Simulation summary

Formula	System	Method	Result
transition state for gas-phase oxidative addition of CH₃CH₂I to CuCl to give Cu(C₂H₅)ClI	triplet path	ωB97X-D3(BJ)	abs(ν_imag) 283 1/cm; sum of Hirshfeld charges on the atoms of the first reactant -0.04 e; fragment spin population of reactant 1 1.37
transition state for formation of Hf(SiCl₃)Cl₃ and HCl from HfCl₄ and SiHCl₃ by homogeneous vapor-phase silylation	singlet path	ωB97X-D3(BJ)	abs(ν_imag) 431 1/cm; Hf···Cl separation in the additional bonding contact between the reactants 2.73 angstrom; Hf-Cl Mayer bond order (extra bond between the reactants) 0.36; sum of Hirshfeld charges on the atoms of the first reactant -0.07 e
transition state of the gas-phase reaction CoCp(CO) + Si(OH)2(OSiH3)2 → CoH(OSi(OH)(OSiH3)2)Cp(CO)	singlet path; second reactant: a molecular model of a geminal silanol; surface modeled: silica	ωB97X-D3(BJ)	abs(ν_imag) 1218 1/cm; sum of Hirshfeld charges on the atoms of the first reactant 0.19 e
transition state of the gas-phase protolysis Mo(CH2CHCH2)Cp(CO)2 + HI → MoCpI(CO)2 + CH3CHCH2	singlet path	ωB97X-D3(BJ)	abs(ν_imag) 1136 1/cm; Mo···H separation in the additional bonding contact between the reactants 2.23 angstrom; Mo-H Mayer bond order (extra bond between the reactants) 0.16; sum of Hirshfeld charges on the atoms of the first reactant 0.37 e
saddle point for the gas-phase NbI₅ + SiH₂Cl₂ → NbClI₄ + SiH₂ClI ligand-exchange reaction	singlet path	ωB97X-D3(BJ)	abs(ν_imag) 130 1/cm; sum of Hirshfeld charges on the atoms of the first reactant 0.11 e
transition state for gas-phase abstraction from MoCl₅ by atomic hydrogen to give MoCl₄ and HCl	triplet path	ωB97X-D3(BJ)	abs(ν_imag) 467 1/cm; sum of Hirshfeld charges on the atoms of the first reactant -0.03 e; fragment spin population of reactant 1 1.17
transition state of the gas-phase oxidative addition CoCp(CO) + H2O → CoHCp(OH)(CO)	triplet path	ωB97X-D3(BJ)	abs(ν_imag) 850 1/cm; sum of Hirshfeld charges on the atoms of the first reactant 0.17 e; fragment spin population of reactant 1 1.99
transition state of the gas-phase silylation Pt(CH3)3Cp + SiH4 → Pt(SiH3)(CH3)3 + CpH	singlet path	ωB97X-D3(BJ)	abs(ν_imag) 1143 1/cm; Pt···H separation in the additional bonding contact between the reactants 1.77 angstrom; Pt-H Mayer bond order (extra bond between the reactants) 0.29; C···Si separation in the additional bonding contact between the reactants 4.52 angstrom; C-Si Mayer bond order (extra bond between the reactants) 0.13; sum of Hirshfeld charges on the atoms of the first reactant 0.11 e
saddle point for the gas-phase WF₆ + AlH(CH₃)₂ → WHF₅ + Al(CH₃)₂F ligand-exchange reaction	singlet path, step 1 of 2	ωB97X-D3(BJ)	abs(ν_imag) 196 1/cm; sum of Hirshfeld charges on the atoms of the first reactant 0.16 e
transition state for gas-phase oxidative addition of CH₃OH to Mo(CO)₅ to give MoH(CH₃O)(CO)₅	singlet path	ωB97X-D3(BJ)	abs(ν_imag) 1119 1/cm; C···H separation in the additional bonding contact between the reactants 1.70 angstrom; C-H Mayer bond order (extra bond between the reactants) 0.20; sum of Hirshfeld charges on the atoms of the first reactant 0.23 e
the transition state of the gas-phase reaction MoCl5 + cyclo[OSiH2OSiH2] → Mo(OSiH2OSiH2Cl)Cl4	doublet path; second reactant: a molecular model of a siloxane ring of two Si; surface modeled: silica	ωB97X-D3(BJ)	abs(ν_imag) 162 1/cm; sum of Hirshfeld charges on the atoms of the first reactant 0.02 e; fragment spin population of reactant 1 0.99
transition state for formation of Rh(SiH₃)(CO)₂ and SiH₃Cl from RhCl(CO)₂ and Si₂H₆ by homogeneous vapor-phase silylation	singlet path	ωB97X-D3(BJ)	abs(ν_imag) 164 1/cm; Rh···Si separation in the additional bonding contact between the reactants 2.49 angstrom; Rh-Si Mayer bond order (extra bond between the reactants) 0.59; sum of Hirshfeld charges on the atoms of the first reactant 0.10 e
transition state of the gas-phase ligand exchange MoF6 + Al(N(CH3)2)3 → Mo(N(CH3)2)F5 + Al(N(CH3)2)2F	singlet path, step 2 of 2	ωB97X-D3(BJ)	abs(ν_imag) 77 1/cm; sum of Hirshfeld charges on the atoms of the first reactant -0.11 e
the transition state of the gas-phase protolysis SiHCl3 + HI → SiCl3I + H2	singlet path	ωB97X-D3(BJ)	abs(ν_imag) 899 1/cm; Si···H separation in the additional bonding contact between the reactants 1.79 angstrom; Si-H Mayer bond order (extra bond between the reactants) 0.24; sum of Hirshfeld charges on the atoms of the first reactant 0.12 e
the transition state of the gas-phase ligand exchange TiI4 + TiCl4 → TiClI3 + TiCl3I	singlet path, step 1 of 2	ωB97X-D3(BJ)	abs(ν_imag) 53 1/cm; sum of Hirshfeld charges on the atoms of the first reactant 0.08 e
saddle point for the gas-phase NbI₅ + AlH(CH₃)₂ → NbHI₄ + Al(CH₃)₂I ligand-exchange reaction	singlet path, step 2 of 2	ωB97X-D3(BJ)	abs(ν_imag) 79 1/cm; Nb···Al separation in the additional bonding contact between the reactants 3.27 angstrom; Nb-Al Mayer bond order (extra bond between the reactants) 0.19; I···Al separation in the additional bonding contact between the reactants 3.12 angstrom; I-Al Mayer bond order (extra bond between the reactants) 0.19; sum of Hirshfeld charges on the atoms of the first reactant 0.08 e